{"formula": "Mo2BSi", "sg": "P6_3/mmc", "xc": "GGA-PBEsol", "B0 [GPa]": 240}
{"formula": "Pt2RhAl", "sg": "P4/mmm", "xc": "HSE06 hybrid DFT", "B0 [GPa]": 251}
{"formula": "NbW2Pt3", "sg": "P4/mmm", "xc": "PET-OMat-S (machine-learned potential)", "B0 [GPa]": 254}
{"formula": "NbHf", "sg": "P2_1/m", "xc": "PET-OMat-S (machine-learned potential)", "B0 [GPa]": 117}